{"compound": "LiPd2In", "space_group": "Fm-3m", "method": "DFT (r2SCAN)", "remark": "without LO-TO splitting", "top optical phonon [cm⁻¹]": 345}
{"compound": "RbIn2ClBr2", "space_group": "I4/mmm", "system": "with the lattice vectors of KIn2ClBr2", "method": "PET-MAD-S 1.6 (machine-learned potential)", "remark": "without LO-TO splitting", "top optical phonon [cm⁻¹]": 129}